iron titanium silicide (Fe4TiSi3) [P4/mmm, #123], under biaxial strain of +2% in the (001) plane by MACE-MPA-0 (machine-learned potential) -> strain energy per atom 11.95 meV atom⁻¹, mean biaxial stress (tension positive) 8.540 GPa
intermetallic TiCu2Ga5 [I4/mmm, #139], under biaxial strain of +0.5% in the (001) plane by PET-OMAD-S (machine-learned potential) -> strain energy per atom 0.249 meV atom⁻¹, mean biaxial stress (tension positive) 0.560 GPa
PbZnTe2 [R3m], +2% biaxial strain in the (0001) plane by PET-OMat-S+D3(BJ) (machine-learned potential) -> strain energy per atom 4.494 meV atom⁻¹, mean biaxial stress (tension positive) 0.982 GPa
lanthanum titanium aluminum oxide (La3TiAl2O9) [P-3m1, #164], under biaxial strain of +3% in the (11-20) plane by DFT-r2SCAN (remark: doubtful) -> strain energy per atom 9.252 meV atom⁻¹
barium strontium iodide (Ba2SrI6) [P-62m, #189], uniaxial strain ε = +1.6% along [11-20] by DFT-PBEsol -> strain energy per atom 0.773 meV atom⁻¹, uniaxial tensile stress (negative in compression) 0.404 GPa
ordered Ga0.75Al0.25P0.5As0.5 [Fmm2, #42], under biaxial strain of +0.5% in the (100) plane by DFT-r2SCAN -> strain energy per atom 0.541 meV atom⁻¹, mean biaxial stress (tension positive) 0.888 GPa
Mg2FeH6 [Fm-3m], +6.75% shear strain between [110] and [001] by WC -> strain energy per atom 6.346 meV atom⁻¹, shear stress 4.210 GPa
ZrCdSi2O7 [C2, #5], uniaxial strain ε = -4.5% along [100] by DFT-PBEsol -> strain energy per atom 14.33 meV atom⁻¹, uniaxial tensile stress (negative in compression) -7.967 GPa